At the PET-MAD-S 1.6 (machine-learned potential) level, Ge7C in Amm2 (remark: without LO-TO splitting) shows a highest optical phonon frequency at Γ of 544 cm-1. According to AM05, SrLiP in P-6m2 ((11-20) biaxial strain, ε = +2.4%) (remark: without LO-TO splitting) has a highest optical phonon frequency at Γ of 434 cm-1.